Formula  Symmetry  System  Method  Remark  Displacement of Ga from the lattice site in charge state +1 [angstrom]
tetragonal HfSiO4  I41/amd  substitutional Ga impurity at the Si site  DD-RSH-CAM  this charge state isn't settled  0.33